Simulation summary

Formula  Symmetry  Case  Method  Remark  Result
cubic RuAl  Pm-3m  Be substitutional on Ru, rich limits set by the pure elements or spontaneous vacancies, ignoring other compounds  optB86b-vdW on r2SCAN geometries  not checked against measurements  defect formation energy of dissolved Be, Ru-rich chemical potentials, bulk Be reference 0.85 eV; defect formation energy of dissolved Be, Al-rich chemical potentials, bulk Be reference -0.40 eV
zincblende InP  -  N substitutional on P complexed with a Mg substitutional on In, charge -1, C3v symmetry, local vibrational mode: the 2nd highest of 4, 2-fold degenerate  DFT-r2SCAN  -  wave number within the harmonic approximation 453 cm-1; harmonic wavenumber for a supercell of 64 lattice sites with single-k-point sampling 454 cm-1; harmonic LVM frequency (defect nitrogen as ¹⁵N instead of ¹⁴N) 438 cm-1